At the r²SCAN level, KZnBe₃F₉ (space group P6̄c2) shows a rms displacement at 298 K (K, c) of 0.193 Å, a rms displacement at 298 K (K, perpendicular to c) of 0.137 Å, a rms displacement at 298 K (Zn, c) of 0.095 Å, a rms displacement at 298 K (Zn, perpendicular to c) of 0.104 Å, a rms displacement at 298 K (Be, c) of 0.108 Å and a rms displacement at 298 K (Be, perpendicular to c) of 0.099 Å. At the r²SCAN level, double perovskite Ba₂ScNbO₆ shows a highest polar longitudinal frequency of 698 cm-1. At the r2SCAN+U+rVV10 and HSE06 level, MoOF (space group P3m1) (remark: signs depend on the cell's orientation) shows a piezoelectric stress coefficient (e15) of 0.13 C/m², a piezoelectric stress coefficient (e22) of -0.13 C/m², a piezoelectric stress coefficient (e31) of 0.16 C/m² and a piezoelectric stress coefficient (e33) of 0.24 C/m². According to r²SCAN, europium stannate pyrochlore (T = 300 K) has a lattice thermal conductivity of 7.8 W/(m K), an isotopically pure lattice thermal conductivity of 7.8 W/(m K), a lattice thermal conductivity in 100 nm grains of 3.9 W/(m K), a lattice thermal diffusivity of 3.1 mm²/s, an isochoric heat capacity of 2.49 MJ/(m³ K) and a heat capacity weighted anharmonic linewidth percent of frequency of 2.0. At the r²SCAN level, Ho2Au2In (space group P4/mbm) shows a plasma energy (a) of 3.1 eV and a plasma energy (c) of 5.6 eV. According to r2SCAN+U, Ba₂Co(PO₄)₂ (space group P2₁/c) (remark: has imaginary modes) has a highest phonon frequency of 1164 cm-1. According to r2SCAN + SOC, electrons in Sc2S3 (space group P-1) has a Seebeck coefficient at 900 K (doping 1e+18 per cm³) of -738 μV/K, a Seebeck coefficient at 900 K (doping 1e+19 per cm³) of -540 μV/K, a Seebeck coefficient at 900 K (doping 1e+20 per cm³) of -342 μV/K and a Seebeck coefficient at 900 K (doping 1e+21 per cm³) of -148 μV/K. According to r2SCAN + SOC, mobile holes (h⁺) in pseudowollastonite-type barium metagermanate (space group C2/c) (remark: The holes are so heavy that they may hop rather than move in bands, which the calculation assumes) has a Seebeck coefficient at 600 K (doping 1e+18 per cm³) of 810 μV/K, a Seebeck coefficient at 600 K (doping 1e+19 per cm³) of 611 μV/K, a Seebeck coefficient at 600 K (doping 1e+20 per cm³) of 413 μV/K and a Seebeck coefficient at 600 K (doping 1e+21 per cm³) of 215 μV/K. At the r2SCAN + SOC level, silver aluminum diselenide (AgAlSe₂) (space group P4̄m2) shows a undoped Seebeck coefficient with scattering by density of states (900 K) of -701 μV/K. According to r²SCAN, rubidium ozonide (RbO₃) (space group P2₁/c) has a percent change of axes for 1 percent of volume (a) of 0.40, a percent change of axes for 1 percent of volume (b) of 0.46 and a percent change of axes for 1 percent of volume (c) of 0.33. At the r²SCAN level, K₃ScV₂O₈ (space group P3̄m1) shows a calculated band gap of 3.52 eV. At the r²SCAN level, Ti₄C₃ (space group C2/m) shows a superconducting gap of 0.023 meV, a London penetration depth of 71 nm, a coherence length of 2400 nm, a Sommerfeld coefficient with phonon enhancement of 8.0 mJ/(K² mol of formula units), a states of both spins at Fermi level of 0.36 per eV per atom and a plasma energy of 3.2 eV.